Simulation summary

Formula  Space group  Functional  Remark  Result
Mn2CuGa  #129  r2SCAN+rVV10  -  largest site-resolved magnetic moment 3.67 Bohr magnetons; spontaneous magnetization 0.02 T; modulus of the electron spin polarization P(E_F) 1 %; energy of the lowest non-ferromagnetic order relative to the ferromagnetic state -96 meV per magnetic atom
FeRh2Zn  #225  DFT-r2SCAN  -  largest site-resolved magnetic moment 3.38 Bohr magnetons; spontaneous magnetization 0.97 T; modulus of the electron spin polarization P(E_F) 18 %; energy of the lowest non-ferromagnetic order relative to the ferromagnetic state 203.3 meV per magnetic atom
dipotassium hexafluororhenate (K2ReF6)  #225  DFT-r2SCAN  -  largest site-resolved magnetic moment 1.45 Bohr magnetons; spontaneous magnetization 0.00 T; energy of the lowest non-ferromagnetic order relative to the ferromagnetic state -1 meV per magnetic atom
MnAl5(PO4)6  F222  DFT-r2SCAN  -  largest site-resolved magnetic moment 3.13 Bohr magnetons; spontaneous magnetization 0.00 T; energy of the lowest non-ferromagnetic order relative to the ferromagnetic state -9 meV per magnetic atom
GdMoB2  #62  DFT-r2SCAN  -  largest site-resolved magnetic moment 7.03 Bohr magnetons; spontaneous magnetization 1.58 T; modulus of the electron spin polarization P(E_F) 6 %; energy of the lowest non-ferromagnetic order relative to the ferromagnetic state 8 meV per magnetic atom
Li4Co3O7  #1  r2SCAN+U  -  largest site-resolved magnetic moment 1.72 Bohr magnetons; spontaneous magnetization 0.00 T; energy of the lowest non-ferromagnetic order relative to the ferromagnetic state -11.8 meV per magnetic atom
PbFeF6  #148  r2SCAN+U  -  largest site-resolved magnetic moment 4.02 Bohr magnetons; spontaneous magnetization 0.39 T; modulus of the electron spin polarization P(E_F) 39 %; energy of the lowest non-ferromagnetic order relative to the ferromagnetic state 82 meV per magnetic atom
ThUPdPt5  #123  r2SCAN+rVV10  the magnetic order is undecided  largest site-resolved magnetic moment 2.09 Bohr magnetons; spontaneous magnetization 0.00 T; modulus of the electron spin polarization P(E_F) 0.0 %; energy of the lowest non-ferromagnetic order relative to the ferromagnetic state 0.0 meV per magnetic atom
D019 VCo3  #194  DFT-r2SCAN  -  largest site-resolved magnetic moment 1.26 Bohr magnetons; spontaneous magnetization 0.54 T; modulus of the electron spin polarization P(E_F) 61 %
CdI2-type vanadous chloride  -  r2SCAN+rVV10  -  largest site-resolved magnetic moment 2.42 Bohr magnetons; spontaneous magnetization 0.00 T; energy of the lowest non-ferromagnetic order relative to the ferromagnetic state -57.2 meV per magnetic atom
CrVO3  #148  r2SCAN+U  -  largest site-resolved magnetic moment 2.41 Bohr magnetons; spontaneous magnetization 0.00 T; energy of the lowest non-ferromagnetic order relative to the ferromagnetic state -21.8 meV per magnetic atom
BaYb2NiO5  #71  r2SCAN+U  -  largest site-resolved magnetic moment 1.58 Bohr magnetons; spontaneous magnetization 0.00 T; energy of the lowest non-ferromagnetic order relative to the ferromagnetic state -73 meV per magnetic atom